First-principles data

compound & space group & case & method & remark & result \\
\hline
TiN (titanium(III) nitride) & Fm-3m & Ga(i) diffusion & optB86b-vdW on r²SCAN geometries & not checked against measurements & migration barrier (in all three dimensions) 1.33 eV; solution energy at the highest saddle (against bulk Ga) 11.65 eV \\
Ni3Si (trinickel silicide) & Pm-3m & Nb(i) diffusion & PBEsol on r²SCAN geometries & not checked against measurements; a lower, disordered structure isn't counted & migration barrier (in all three dimensions) 1.99 eV; solution energy at the highest saddle (against bulk Nb) 6.23 eV \\
TiC & Fm-3m & Be migration by the vacancy mechanism, on Ti's site, paired with a vacancy of Ti & PBEsol on r²SCAN geometries & not checked against measurements; a lower path may be missing; may be too low, as another hop didn't converge; activation energies built on it missed their lab check & migration barrier (in all three dimensions) 4.80 eV; top of the highest hop in which the guest moves (above the lowest guest-vacancy pair) 3.23 eV \\
RuSi (ruthenium monosilicide) & Pm-3m & vacancy-mediated migration of Au, on the Si sublattice, in a pair with one Si vacancy & PBEsol on r²SCAN geometries & not checked against measurements; activation energies built on it missed their lab check & migration barrier (in all three dimensions) 2.32 eV; top of the highest hop in which the guest moves (above the lowest guest-vacancy pair) 2.32 eV \\
cubic boron nitride & - & vacancy-mediated Sn diffusion on the B sublattice, path: the lowest for long-range travel, charge -2 & HSE06 & not checked against measurements & migration barrier 4.21 eV; migration volume (positive if pressure raises the barrier) 1.2 Å³; slope of the migration barrier with tensile biaxial strain in the (001) plane (minimum over orientations) -156 meV/%; slope of the migration barrier with tensile biaxial strain in the (001) plane (maximum over orientations) 174 meV/%; slope of the migration barrier with tensile strain under uniaxial stress along [110] (minimum over orientations) -139 meV/%; slope of the migration barrier with tensile strain under uniaxial stress along [110] (maximum over orientations) 127 meV/% \\
Ni2Si (dinickel silicide) & Pnma & Fe(i) diffusion, lattice parameters b < a < c & PBEsol on r²SCAN geometries & not checked against measurements & migration barrier (along [010]) 0.89 eV; migration barrier (within the (001) plane) 0.90 eV; migration barrier (in all three dimensions) 0.98 eV; solution energy at the highest saddle (against bulk Fe) 4.27 eV; energy of the true interstitial above the lowest form, where it takes a host atom's site 0.36 eV; migration barrier as a true interstitial, never resting on a host atom's site 1.34 eV \\
diffusion of the pair of substitutional Cl and a vacancy on Si sites along the (110) twin boundary in MnP-type NiSi & - & - & RPBE & not checked against measurements; a path might leave an antisite behind & migration barrier (along [001]) 1.84 eV; migration barrier (along [1-10]) 1.84 eV; migration barrier in the easiest direction minus the bulk's 0.57 eV; migration barrier in the easiest direction minus the bulk's, plus the segregation energy -0.57 eV \\
MoP & P-6m2 & Ni migration by the vacancy mechanism, on P's site, paired with a vacancy of P & RPBE on r²SCAN geometries & not checked against measurements; an upper bound; activation energies built on it missed their lab check & migration barrier (within the (001) plane) 1.71 eV; upper bound on the migration barrier (in all three dimensions) 3.25 eV; top of the highest hop in which the guest moves (above the lowest guest-vacancy pair) 0.82 eV \\
Ru2Al3 & I4/mmm & vacancy-mediated migration of Rh, on the Ru sublattice, in a pair with one Ru vacancy & r2SCAN & not checked against measurements; an upper bound; activation energies built on it missed their lab check & migration barrier (within the (001) plane) 3.25 eV; upper bound on the migration barrier (in all three dimensions) 6.79 eV; top of the highest hop in which the guest moves (above the lowest guest-vacancy pair) 3.02 eV \\
Ti2AlC & P63/mmc & Cr migration by the vacancy mechanism, on Al's site, paired with a vacancy of Al & RPBE on r²SCAN geometries & not checked against measurements; activation energies built on it missed their lab check & migration barrier (within the (001) plane) 0.77 eV; top of the highest hop in which the guest moves (above the lowest guest-vacancy pair) 0.56 eV \\
VN (vanadium(III) nitride) & P-6m2 & vacancy-mediated migration of Cr, on the V sublattice, in a pair with one V vacancy & PBEsol on r²SCAN geometries & not checked against measurements; activation energies built on it missed their lab check & migration barrier (within the (001) plane) 2.90 eV; upper bound on the migration barrier (in all three dimensions) 3.13 eV; top of the highest hop in which the guest moves (above the lowest guest-vacancy pair) 3.13 eV \\
MoC & P-6m2 & Ti migration by the vacancy mechanism, on Mo's site, paired with a vacancy of Mo & HSE06 on r²SCAN geometries & not checked against measurements; a hybrid on so coarse a k-mesh is unreliable in a metal; activation energies built on it missed their lab check & migration barrier (within the (001) plane) 3.08 eV \\
Ru (elemental ruthenium) & P63/mmc & vacancy-mediated migration of Sc, on the Ru sublattice, in a pair with one Ru vacancy & optB86b-vdW on r²SCAN geometries & not checked against measurements & migration barrier (in all three dimensions) 2.20 eV; top of the highest hop in which the guest moves (above the lowest guest-vacancy pair) 0.37 eV; solute-vacancy binding energy (positive if they attract) 0.37 eV \\
diffusion of the substitutional Sn–Ni-vacancy pair along the Σ3 (111)[1-10] STGB of CsCl-type NiAl & - & - & PBEsol & not checked against measurements; a path might leave an antisite behind; a lower path may exist & migration barrier (along [1-10]) 2.84 eV; migration barrier (along [11-2]) 2.84 eV \\
GaAs (gallium monoarsenide) & - & Pd(i) diffusion, path: the lowest for long-range travel, charge 0 & PBEsol & an unconfirmed saddle & migration barrier 0.03 eV \\
diffusion of the interstitial H along the coincidence interface of NiAl(110) with N-terminated wurtzite AlN(000-1) & - & domain-matched at 8:11 surface unit cells, 12.4° twist, AlN carrying strains of 3.7% and -2.7% & r2SCAN & this method missed its lab check; an idealized interface & migration barrier (along [001]) 0.95 eV; migration barrier (along [1-10]) 0.65 eV; migration barrier in the easiest direction minus the bulk's 0.10 eV; migration barrier in the easiest direction minus the bulk's, plus the segregation energy -0.78 eV \\
NbSi2 (niobium disilicide) & P6222 & Au(i) diffusion & RPBE on r²SCAN geometries & not checked against measurements & migration barrier (in all three dimensions) 0.99 eV; solution energy at the highest saddle (against bulk Au) 5.00 eV \\
Ta4N5 & I4/m & Be(i) diffusion & RPBE on r²SCAN geometries & not checked against measurements; a lower path may be missing & migration barrier (along [001]) 4.40 eV; upper bound on the migration barrier (in all three dimensions) 4.40 eV; solution energy at the highest saddle (against bulk Be) 5.38 eV \\
diffusion of the pair of substitutional Cu and a vacancy on Si sites along the Σ11 (113)[1-10] symmetric tilt grain boundary in fluorite NiSi2 & - & - & PBEsol & not checked against measurements & migration barrier (along [1-10]) 1.23 eV; migration barrier (along [33-2]) 1.86 eV; migration barrier in the easiest direction minus the bulk's -0.34 eV; migration barrier in the easiest direction minus the bulk's, plus the segregation energy -0.12 eV \\
V2N (divanadium nitride) & P-31m & Re(i) diffusion & PBEsol on r²SCAN geometries & not checked against measurements & migration barrier (within the (001) plane) 1.65 eV; upper bound on the migration barrier (in all three dimensions) 2.27 eV; solution energy at the highest saddle (against bulk Re) 7.85 eV \\
diffusion of the interstitial N along the coincidence interface of Al-terminated θ-CuAl2(001) with O-terminated α-quartz SiO2(0001) & - & domain-matched at 3:5 surface unit cells, 15° twist, SiO2 carrying strains of 3.5% and -0.4% & r2SCAN & this method missed its lab check; an idealized interface; some host atoms leave their sites in the lowest form & migration barrier (along [010]) 2.39 eV; migration barrier (along [-100]) 2.39 eV; migration barrier in the easiest direction minus the bulk's 0.62 eV; migration barrier in the easiest direction minus the bulk's, plus the segregation energy -0.70 eV \\
diffusion of the interstitial N along the coincidence interface of tetragonal WSi2(110) with Ta-terminated WC-type TaN(0001) & - & matched at 4:9 surface cells, rotated by 0.2°, TaN strained by 3.1% and 2.3% & PBEsol & the same calculation in r2SCAN missed its lab check; an idealized interface & migration barrier (along [-111]) 2.27 eV; migration barrier (in the plane, perpendicular to [-111]) 2.44 eV; migration barrier in the easiest direction minus the bulk's 1.41 eV; migration barrier in the easiest direction minus the bulk's, plus the segregation energy -2.73 eV \\
CaF2 (calcium difluoride) & Fm-3m & Ni(i) diffusion, path: the lowest for long-range travel, charge 0 & r2SCAN & not checked against measurements & migration barrier 0.60 eV; migration volume (positive if pressure raises the barrier) -9.1 Å³; slope of the migration barrier with tensile biaxial strain in the (001) plane (minimum over orientations) 51 meV/%; slope of the migration barrier with tensile biaxial strain in the (001) plane (maximum over orientations) 118 meV/%; slope of the migration barrier with tensile strain under uniaxial stress along [110] (minimum over orientations) 14 meV/%; slope of the migration barrier with tensile strain under uniaxial stress along [110] (maximum over orientations) 48 meV/% \\
Ta2N (tantalum heminitride) & P-31m & Mo(i) diffusion & r2SCAN & not checked against measurements & migration barrier (within the (001) plane) 2.03 eV; migration barrier (in all three dimensions) 2.13 eV \\
NbAl3 (niobium trialuminide) & I4/mmm & vacancy-mediated migration of Os, on the Al sublattice, in a pair with one Al vacancy & r2SCAN & not checked against measurements; activation energies built on it missed their lab check & migration barrier (within the (001) plane) 1.33 eV; upper bound on the migration barrier (in all three dimensions) 1.73 eV; top of the highest hop in which the guest moves (above the lowest guest-vacancy pair) 1.33 eV \\
WN (tungsten mononitride) & Pm-3m & Cr(i) diffusion & PBEsol on r²SCAN geometries & not checked against measurements & migration barrier (in all three dimensions) 5.91 eV; solution energy at the highest saddle (against bulk Cr) 5.36 eV \\
cubic Sc2O3 & Ia-3 & Ag migration by the interstitial mechanism, path: the lowest for long-range travel, charge +1 & PBEsol & not checked against measurements & migration barrier 1.13 eV \\
zinc-blende GaP & F-43m & S migration by the interstitial mechanism, path: the lowest for long-range travel, charge 0 & PBEsol & not checked against measurements & migration barrier 0.78 eV; migration volume (positive if pressure raises the barrier) 2.6 Å³; slope of the migration barrier with tensile biaxial strain in the (001) plane (minimum over orientations) -42 meV/%; slope of the migration barrier with tensile biaxial strain in the (001) plane (maximum over orientations) 39 meV/%; slope of the migration barrier with tensile strain under uniaxial stress along [110] (minimum over orientations) -35 meV/%; slope of the migration barrier with tensile strain under uniaxial stress along [110] (maximum over orientations) 72 meV/% \\
AlAs (aluminium arsenide) & - & Ru(i) diffusion, path: the lowest for long-range travel, charge 0 & PBEsol & not checked against measurements & migration barrier 1.35 eV; migration volume (positive if pressure raises the barrier) 8.2 Å³; slope of the migration barrier with tensile biaxial strain in the (001) plane (minimum over orientations) -83 meV/%; slope of the migration barrier with tensile biaxial strain in the (001) plane (maximum over orientations) -9 meV/%; slope of the migration barrier with tensile strain under uniaxial stress along [110] (minimum over orientations) -42 meV/%; slope of the migration barrier with tensile strain under uniaxial stress along [110] (maximum over orientations) 7 meV/% \\
Os & P63/mmc & Cd migration by the vacancy mechanism, on Os's site, paired with a vacancy of Os & r2SCAN & not checked against measurements & migration barrier (within the (001) plane) 3.22 eV; upper bound on the migration barrier (in all three dimensions) 3.38 eV; top of the highest hop in which the guest moves (above the lowest guest-vacancy pair) 1.22 eV; solute-vacancy binding energy (positive if they attract) 0.68 eV \\
diffusion of the interstitial N along the coincidence interface of tetragonal MoSi2(110) with Ru(0001) & - & CSL-type match of 7:19 surface cells, in-plane rotation 4.2°, Ru strain 1.6% and 1.3% & PBEsol & the same calculation in r2SCAN missed its lab check; an idealized interface & migration barrier (along [-111]) 1.63 eV; migration barrier (in the plane, perpendicular to [-111]) 1.63 eV; migration barrier in the easiest direction minus the bulk's 0.69 eV; migration barrier in the easiest direction minus the bulk's, plus the segregation energy -1.71 eV \\
TaN (tantalum(III) nitride) & P-62m & vacancy-mediated migration of Ti, on the Ta sublattice, in a pair with one Ta vacancy & PBEsol on r²SCAN geometries & not checked against measurements; activation energies built on it missed their lab check & migration barrier (within the (001) plane) 3.92 eV; upper bound on the migration barrier (in all three dimensions) 4.13 eV; top of the highest hop in which the guest moves (above the lowest guest-vacancy pair) 2.91 eV \\